compound  symmetry  method  result
La2CoRhO6  C2/m  r2SCAN+U  average QTAIM atomic volume of La 17.7 Å3; average QTAIM atomic volume of Co 8.2 Å3; average QTAIM atomic volume of Rh 10.6 Å3; average QTAIM atomic volume of O 11.5 Å3
Au2ZnSn  Pmmn  r2SCAN  average QTAIM atomic volume of Au 22.9 Å3; average QTAIM atomic volume of Zn 13.6 Å3; average QTAIM atomic volume of Sn 21.1 Å3
stannous thiocyanate  P-1  r2SCAN+rVV10  average QTAIM atomic volume of Sn 24.2 Å3; average QTAIM atomic volume of C 10.8 Å3; average QTAIM atomic volume of N 18.3 Å3; average QTAIM atomic volume of S 27.0 Å3
Na2ZrS3  C2/m  r2SCAN  average QTAIM atomic volume of Na 9.0 Å3; average QTAIM atomic volume of Zr 12.5 Å3; average QTAIM atomic volume of S 31.8 Å3